Calculated properties

With r²SCAN on r²SCAN+rVV10 geometries, we obtain for a Cl atom (in Cl4Nb; bonded to Nb; one of 2 alike) of reacted NbCl5 (split into Cl4Nb (on Al and O) and Cl (on Al)) on bare (0001) surface of α-Al₂O₃ (coverage 0.73 per nm²) (remark: other products may be lower) a ground-state q_Bader(Cl) of -0.47 e, a q_Bader(Cl) with the core hole (hole charge included) of 0.09 e, a ΔN_Bader of the adsorbate (core-hole state minus ground state, overestimates charge transfer) of 0.29 and a spread of the Cl 2p3/2 initial-state shifts across like atoms (highest minus lowest) of 0.15 eV.
With HSE06, we obtain for the Σ43 (335)[1-10] symmetric tilt grain boundary in diamond-cubic Ge (remark: not checked against measurements; may depend on the cell's size) a grain boundary formation energy of 0.319 J m-2.
Calculations on the SiH₂(OH)–OSiH₃ + HF reaction in water (Si–O cleavage, cluster model of hydrogen silsesquioxane) (3 further explicit waters, etchant at 1 mol/L, associative path) with ωB97M-V/SMD//B3LYP-D4 (remark: this method missed its lab check) yield an electronic energy of the post-reaction complex with respect to the separated reactants of -35.1 kJ/mol.
Calculations on the gas-phase abstraction pathway from CoCl₂ + H to CoCl + HCl with PW6B95-D3(BJ)//ωB97X-D3(BJ) (remark: the same calculation in ωB97M-V missed its lab check on transition metals' reaction enthalpies) yield an enthalpy change from reactants to products at 298 K of -33.9 kJ/mol.
Calculations on Ge on N's site in wurtzite GaN in P63mc (net spin 2 μB at charge +1 and 1 μB at charge 0) with HISS (remark: the carrier changes its orbital on the way; from an extrapolated curve; such barriers missed their lab check, and real ones can be far lower) yield a classical electron trapping barrier from configuration-coordinate potential energy curves, defect charge +1 before capture of 1.16 eV and a classical barrier for hole capture at charge state 0 (configuration-coordinate diagram) of 0.54 eV.
Calculations on 4H-SiC (P63mc) with Ga on 6.25% of the C sites (3.0×10²¹ cm⁻³) (periodic array of neutral dopants, site beside 4 Si (hexagonal), at the undoped r2SCAN lattice, site symmetry 3m, no spin-orbit coupling) with HSE06 on r²SCAN geometries (remark: not checked against measurements; another form is close in energy, and other methods may prefer it; the valence band edge is ill-defined) yield a calculated mean energy of the lowest majority-spin impurity band in the gap (above the valence band edge) of 0.80 eV, a calculated bottom of the lowest majority-spin impurity band in the gap (above the valence band edge) of 0.44 eV, a calculated top of the lowest majority-spin impurity band in the gap (above the valence band edge) of 2.38 eV, an occupation of the lowest majority-spin impurity-derived band between the VBM and CBM of 94 %, a share on Ga of the lowest majority-spin impurity band in the gap of 33 % and a share on Ga's neighbors of the lowest majority-spin impurity band in the gap of 26 %.
Calculations on HfCl4 adsorbed on a full inhibitor layer of trimethoxy(propyl)silane (bound by Si(nPr)(OMe)3 → SiC5H13O2* + CH2O* + ½ H2; 2.0 per nm²), less one molecule per cell, on bare Mo(110) surface (1.54 nm² cell) with rev-vdW-DF2//r²SCAN+rVV10 (remark: not checked against measurements; it binds more strongly between the inhibitors) yield an E_ads of the molecule (negative = bound) of -2.39 eV.
With DLPNO-CCSD(T)/CBS//B3LYP-D4 plus ωB97M-V/SMD solvation, we obtain for the aqueous cleavage of the Si-O bond of SiH2(OSiH3)-OSiH3 (a cluster model of hydrogen silsesquioxane) by HF2⁻ (3 further explicit waters, etchant at 1 mol/L, associative path) (remark: this method missed its lab check) a Gibbs free energy barrier at 25 °C (largest rise from the reactants or any preceding minimum) of 49.6 kJ/mol and a decadic logarithm of the Eyring–Polanyi rate per bond in s⁻¹ at 25 °C with etchant at 1 mol dm⁻³ of 4.1.
Calculations on the reaction Ru(cymene)(chd)* → Ru(cyclo[C(C(CH3)2)CHCHC(CH3)CHCH])(chd)* + H* on Ru(0001) precovered with 10.1 H per nm² (1.59 nm² cell, chd: 1,3-cyclohexadiene, cymene: p-cymene) with harmonic transition-state theory on RPBE//rev-vdW-DF2 (remark: the search may have missed a lower arrangement of the layer; any barrier to entering the layer is left out; may be too fast, as any rise to the separated fragments isn't counted) yield a log10 γ (reaction probability per gas-phase collision with the surface, no blocking by the layer, 300 °C) of -22.7.
Calculations on O diffusion along the coincidence interface of Rh(111) with Ta-terminated WC-type TaN(0001) (matched at 16:13 surface cells, rotated by 13.9°, TaN strained by 1.5% and 1.5%) with RPBE (remark: the same calculation in r2SCAN missed its lab check; an idealized interface) yield an E_m(O_i) along [1̄01] of 2.31 eV and an E_m(O_i) along [12̄1] of 2.31 eV.
Calculations on vacancy-assisted cobalt migration in hexagonal molybdenum phosphide in P6̄m2, #187 (on P's site, paired with a vacancy of P, rich limits set by the pure elements or spontaneous vacancies, ignoring other compounds) with r2SCAN (remark: this method missed its lab check; an upper bound; diffusion in real samples may be far faster) yield a diffusion activation energy at the equilibrium vacancy concentration under Mo-rich conditions of 3.63 eV and a diffusion activation energy at the equilibrium vacancy concentration under P-rich conditions of 5.04 eV.
Calculations on the reaction Ni(CH2CCH2)(Cp)* → Ni(Cp)* + CH2CCH2* on Si-terminated NiSi2(111) with harmonic transition-state theory on optB88-vdW//rev-vdW-DF2 (remark: the same calculation in rev-vdW-DF2 missed its lab check on barriers; the barrier may be far too high, as the path may not begin at the reactant's lowest pose) yield a base-10 logarithm of the forward reaction rate constant in s⁻¹ at 200 °C of 7.5, a base-10 logarithm of the forward reaction rate constant in s⁻¹ at 300 °C of 8.5, a base-10 logarithm of the forward reaction rate constant in s⁻¹ at 400 °C of 9.2 and a log₁₀(k_−1/s⁻¹), reverse step, per site with θ = 1 for each reacting adsorbate, T = 300 °C of 4.1.
Calculations on a full inhibitor layer of 2,2,6,6-tetramethyl-3,5-heptanedione (enol) (bound by Hthd + OH* → C11H19O2* + H2O) on a-HfO₂ slab with 6.7 surface OH per nm² (1.19 nm² cell, 1.7 molecules per nm²) with r²SCAN+rVV10 (remark: this method missed its lab check on layers' densities and losses; one patch of a glass that a learned potential made) yield a mean reaction energy per molecule of -0.85 eV and a reaction energy for re-adsorption of the most weakly bound molecule of -0.82 eV.
Calculations on an Al self-adatom on Al(111) with 25 at.% Ta in the outermost layer with transition-state theory on RPBE with r²SCAN+rVV10's prefactor (remark: not checked against measurements; the added element's arrangement is assumed; the prefactor is assumed, and may be tenfold off) yield a per-path rate constant for adatom exchange with a surface atom at 25 °C of 580000 s⁻¹, a per-path rate constant for adatom exchange with a surface atom at 100 °C of 1.2e+07 s⁻¹, a per-path rate constant for adatom exchange with a surface atom at 250 °C of 3.6e+08 s⁻¹ and a per-path rate constant for adatom exchange with a surface atom at 400 °C of 2.5e+09 s⁻¹.
Calculations on a regular O atom near the interface of amorphous Al2O3 on ZnO(11-20) (0.5 Å into the amorphous Al2O3 from interface 1, total charge +1, reaction: O-H → H on another O, sought towards the channel's middle) with HSE06 (remark: one path at one site in one model; not checked against measurements) yield a forward energy barrier of 0.42 eV, a reverse energy barrier of 0.09 eV and an energy difference between final and initial states, E_f − E_i of 0.33 eV.
With RPBE, we obtain for Ta/W₂N(001) (single adatom, clean surface, tetragonal β-Mo₂N structure type) (remark: the same calculation in r2SCAN+rVV10 missed its lab check on barriers; the adatom is metastable, as it's lower once it enters or rearranges the surface; it may sink or react before it hops; the surface is metastable, as it has a lower form) a hopping barrier along the easiest diffusion direction of 1.134 eV.
Calculations on a platinum substitutional on zirconium (Pt(Zr)) in monoclinic zirconia in P2₁/c, #14 (charge -2) with r2SCAN (remark: such values missed their lab check, which had only other elements) yield an initial-state chemical shift of the zirconium 3d binding energy for one atom 2.9 Å from the centre of the defect, referenced to the perfect lattice of -0.25 eV, an initial-state chemical shift of the zirconium 3d binding energy for one atom 3.1 Å from the centre of the defect, referenced to the perfect lattice of -0.26 eV, a zirconium 3d initial-state chemical shift in binding energy, referenced to the perfect lattice and averaged over the 3 atoms in the lower-valued of 2 distinct sets lying 3.6 Å from the centre of the defect of -0.46 eV, a Zr 3d BE(defective) − BE(pristine), initial state only, single atom, higher-valued of 2 kinds of site at 3.6 Å from the defect centre of -0.31 eV, an initial-state chemical shift of the zirconium 3d binding energy for one atom 4.1 Å from the centre of the defect, referenced to the perfect lattice of -0.64 eV and an initial-state chemical shift of the zirconium 3d binding energy for one atom 4.2 Å from the centre of the defect, referenced to the perfect lattice of -0.49 eV.
Calculations on the first transition state of Al-Sb bond breaking in the wet etching of AlSb by aqueous OH⁻ (cluster model Al(OH)₂(H₂O)-SbH₂) (3 further explicit waters, etchant at 1 mol/L, hydrolysis; at this point: Al-Sb breaks) with B3LYP-D4/C-PCM yield an Al–Sb(leaving group) distance of 3.574 Å and an unsigned wavenumber of the imaginary mode of 36 cm^-1.
With r²SCAN+rVV10, we obtain for 3-atom Co cluster on the TiN(111) surface terminated with a monolayer of O substituting for the next N layer (unreacted with the surface) (remark: this method missed its lab check; rests on an intact structure that is metastable against reacting with the surface; an idealized termination) an energy of the heaped or upright form less the flat-lying form of -0.04 eV.
Calculations on B on Si's site next to a vacancy of Si in diamond cubic Si in Fd-3m (charge -1, spin 1, about C3v symmetry, nucleus: Si with 4 Si at 2.36 to 2.37 Å, 2.37 Å from the atom with the most spin, mean of 6 alike) with PBEsol on HSE06 geometries (remark: the isotropic part lacks core polarization) yield an isotropic HFCC of ²⁹Si of -8.70 MHz and a ²⁹Si dipolar hyperfine coupling T (A∥ = a_iso + 2T) of -2.22 MHz.
Calculations on the first transition state in the aqueous oxidation of the Si-H bond of Si(GeH3)(OH)2-H (a cluster model of SiGe) by H2O2 (3 further explicit waters, etchant at 1 mol/L, multistep oxidation; at this point: Si-O forms and H transfer) with ωB97M-V/SMD//B3LYP-D4 yield a Wiberg bond index (WBI) for the Si-H bond to the departing group of 0.79, an IAO charge on the central Si atom of 1.27 e, an IAO-derived partial atomic charge on the H being displaced of -0.27 e and a WBI(Si–O, forming) of 0.34.
With HSE06, we obtain for an interstitial hydrogen atom (Hᵢ) in hexagonal germanium dioxide (charge 0, spin 1/2, about C1 symmetry, nucleus: O with 2 Ge at 1.74 to 1.76 Å, 3.17 Å from the atom with the most spin) (remark: this charge is never the stable one) an integrated p spin density inside the atomic PAW sphere of 0.003 electrons.
Calculations on the Zr adatom on Al-terminated D023 Al3Zr(001) (ideal cut, lowest-energy termination) with r2SCAN (remark: not checked against measurements; its lowest form is Zr on Al's site plus Al adatom; uses lower magnetic states in which it wasn't relaxed; this ideal face wouldn't be stable in equilibrium) yield an attempt frequency (Vineyard) of 9.2 THz and a magnitude of the imaginary frequency along the reaction coordinate at the barrier top of 1.3 THz.
Calculations on H interstitial in amorphous In-Ga-Zn-O (In:Ga:Zn = 10:1:1) (mean over samples) with r2SCAN (remark: a learned potential made the glass; the activation energy is too high, to judge by measurements) yield an E_m (long-range, from the deepest site), q = +1 of 1.43 eV.